We ran rev-vdW-DF2 on a parallel bilayer of MoSi2N4 in AbBcBbA AbBcBbA stacking (compressive normal stress of 8 GPa across the layers, letters run bottom to top, capital letters denote anions) (remark: not checked against measurements) and found that its energy (enthalpy) relative to AbBcBbA BcCaCcB stacking is 211.77 meV per unit cell and its d_int (distance between the layers' facing atomic planes) is 2.981 Å.